GaN (gallium nitride), Ca_Ga–Cd_Ga center, in its lowest form at each charge by HSE06 (remark: not checked against measurements) -> lowest principal value of the elastic dipole tensor for q = -1, E_F = E_VBM (positive = expansive) 20.5 eV, intermediate principal component of the defect elastic dipole in charge state -1, Fermi energy at the valence-band maximum, positive for a defect that expands the host 25.9 eV, maximum eigenvalue of the elastic dipole tensor P_ij for q = -1 and E_F = E_VBM (positive = expansive) 26.2 eV
monoclinic HfO2 in P21/c, In on Hf's site next to a vacancy of O, in its lowest form at each charge by r²SCAN (remark: not checked against measurements) -> lowest principal value of the elastic dipole tensor for q = +1, E_F = E_VBM (positive = expansive) -1.6 eV, intermediate principal component of the defect elastic dipole in charge state +1, Fermi energy at the valence-band maximum, positive for a defect that expands the host 2.9 eV, maximum eigenvalue of the elastic dipole tensor P_ij for q = +1 and E_F = E_VBM (positive = expansive) 5.2 eV